crystal; space group; case; functional; remark; result; measured
CSi₃O₈; C2/m; -; r2SCAN meta-GGA; -; me* 0.75 mₑ; -
MnZnTe₂; R3̄m; uniaxially strained by +2.4% along [0001], zero transverse strain; DFT (PBEsol); -; "mean NN distance 2.802 Å; shortest Mn–neighbor distance in the first coordination shell 2.769 Å; longest Mn bond length in the first coordination shell 2.769 Å"; -
CdSiP2; I-42d; -; HSE06@PBE; -; calculated minimum vertical band gap 1.998 eV; smallest direct gap = 2.75 eV (chalcopyrite, 300 K, electroreflectance)
GaS; -; sheet, -1.5% uniaxial strain in its plane, at right angles to a shortest lattice vector; PBE+SOC; -; calculated minimum vertical band gap 3.054 eV; -
PbAl₂B₂O₇; R32; -; r2SCAN+rVV10; -; V/N 14.0 Å³ per atom; -
BaPbNb2O6; P4/mmm; -; MACE-MPA-0 (machine-learned potential); -; "Voigt–Reuss–Hill shear modulus 56.62 GPa; Young's modulus (Voigt–Reuss–Hill average) 152.7 GPa; single-crystal elastic constant C11 285.8 GPa; single-crystal elastic constant C12 110.2 GPa; single-crystal elastic constant C13 114.4 GPa; single-crystal elastic constant C33 257.8 GPa"; -
Bi₂FeAlO₆; R3; (112̄0) plane strained biaxially by +2.4%, remaining dimensions unchanged; MACE-MPA-0 (machine-learned potential); -; "strain energy 9.225 meV per atom; average in-plane stress (tensile positive) 4.573 GPa"; -
MgHf₂O₅; Cmcm; [001] axis strained uniaxially by +1.5%; DFT (PBE); doubtful; reciprocal of the direction-averaged inverse hole effective mass 1.099 mₑ; -
GeSi₅C₆; P3m1; -; GFN1-xTB (tight binding); -; V/N 11.4 Å³ per atom; -
La2FeAlO6; R-3; -0.75% biaxial strain in the (0001) plane; DFT (PBE); not the ground state; V/N 11.7 Å³ per atom; -
orthorhombic MgSiN₂; -; -; MACE-MPA-0 (machine-learned potential); -; V/N 10.9 Å³ per atom; -
CaHBO3; P21/c; +1% biaxial strain in the (001) plane; HSE06@PBE; -; calculated E_gap 6.63 eV; -